DFT results

1. In2Si25C27 [No. 44], middle pair: DFT-PBEsol shortest In···In pair distance d_min 4.411 angstrom